Calculated properties

CaAuInGa (space group C2/m)
functional: r2SCAN meta-GGA
width of hyperbolic range: 0.00 eV
mean interband ε2 from 800 to 2500 nm: 33

La5PS4 (space group I4/mmm)
functional: r2SCAN+rVV10
width of hyperbolic range: 0.00 eV
mean interband ε2 from 800 to 2500 nm: 3.4

CaLaMg₂In₂ (space group P-3m1)
functional: r2SCAN meta-GGA
width of hyperbolic range: 0.00 eV
mean interband ε2 from 800 to 2500 nm: 32

ZrMnPt2 (space group I4/mmm)
functional: r2SCAN meta-GGA
width of hyperbolic range: 0.00 eV
mean interband ε2 from 800 to 2500 nm: 41